Task: estimate the ωB97M-V//ωB97X-D3(BJ) result for the gas-phase dissociation Si(NMe2)3(OEt) → Si(NMe2)3 + OEt (remark: not checked against measurements; a structure keeps a stray imaginary mode).
Answer: bond dissociation energy at 0 K 5.23 eV

Q: What does B2GP-PLYP-D3(BJ)//ωB97X-D3(BJ) give for the unimolecular decomposition of CF₃CHF(g) to CF₃CF(g) and H(g) (parent molecule: 1,2,2,2-tetrafluoroethyl radical) (remark: not checked against measurements)?
A: The bond dissociation energy at 0 K is 4.18 eV.

Task: estimate the CCSD(T)//ωB97X-D3(BJ) result for the gas-phase dissociation CrO2HEt → CrO2Et + H (remark: not checked against measurements; some of this molecule's thresholds have a large triples correction).
Answer: bond dissociation energy at 0 K 2.43 eV

Task: estimate the B2GP-PLYP-D3(BJ)//ωB97X-D3(BJ) result for the gas-phase dissociation ZrF4(NHMe2) → ZrF3(NHMe2) + F (remark: not checked against measurements).
Answer: bond dissociation energy at 0 K 6.78 eV

Task: estimate the B2GP-PLYP-D3(BJ)//ωB97X-D3(BJ) result for the dissociation of gaseous Zn(NiPr₂) into Zn and NiPr₂ (remark: not checked against measurements).
Answer: bond dissociation energy at 0 K 0.55 eV

Task: estimate the B2GP-PLYP-D3(BJ)//ωB97X-D3(BJ) result for the gas-phase dissociation MoO2(Me-amd) → MoO(Me-amd) + O (Me-amd: N,N'-dimethylacetamidinato) (remark: not checked against measurements).
Answer: bond dissociation energy at 0 K 7.10 eV

Task: estimate the ωB97M-V//ωB97X-D3(BJ) result for the ZrF₂ + NH₂ dissociation channel of the isolated ZrF₂(NH₂) molecule (remark: not checked against measurements; a ground state's spin is unsure).
Answer: bond dissociation energy at 0 K 4.62 eV

Task: estimate the r²SCAN-D4//ωB97X-D3(BJ) result for the unimolecular decomposition of GeCl₃(g) to GeCl₂(g) and Cl(g) (remark: not checked against measurements).
Answer: bond dissociation energy at 0 K 2.13 eV

Task: estimate the r²SCAN-D4//ωB97X-D3(BJ) result for the gas-phase dissociation GeF4(PMe3) → GeF4 + PMe3 (remark: not checked against measurements).
Answer: bond dissociation energy at 0 K 0.99 eV

Q: What does PBE0-D3(BJ)//ωB97X-D3(BJ) give for the unimolecular decomposition of CH₂FCF₃(g) to CH₂FCF₂(g) and F(g) (parent molecule: 1,1,1,2-tetrafluoroethane) (remark: not checked against measurements)?
A: The bond dissociation energy at 0 K is 5.20 eV.

Task: estimate the B2GP-PLYP-D3(BJ)//ωB97X-D3(BJ) result for the gas-phase dissociation SiMe2(NMe2) → SiMe(NMe2) + CH3 (remark: not checked against measurements).
Answer: bond dissociation energy at 0 K 2.02 eV

Task: estimate the ωB97M-V//ωB97X-D3(BJ) result for the splitting of SiO(g) into atomic silicon and atomic oxygen (remark: not checked against measurements).
Answer: bond dissociation energy at 0 K 8.25 eV

Task: estimate the B2GP-PLYP-D3(BJ)//ωB97X-D3(BJ) result for the gas-phase dissociation CrMe → Cr + CH3 (remark: not checked against measurements).
Answer: bond dissociation energy at 0 K 1.89 eV

Q: What does r²SCAN-D4//ωB97X-D3(BJ) give for the gas-phase dissociation GeHMeCl2 → GeHCl2 + CH3 (remark: not checked against measurements)?
A: The bond dissociation energy at 0 K is 3.09 eV.

Task: estimate the PBE0-D3(BJ)//ωB97X-D3(BJ) result for the gas-phase dissociation AlH(vinyl) → AlH + C2H3 (remark: not checked against measurements).
Answer: bond dissociation energy at 0 K 2.41 eV

Task: estimate the B2GP-PLYP-D3(BJ)//ωB97X-D3(BJ) result for the gas-phase dissociation MoMeCl2 → MoCl2 + CH3 (remark: not checked against measurements).
Answer: bond dissociation energy at 0 K 2.48 eV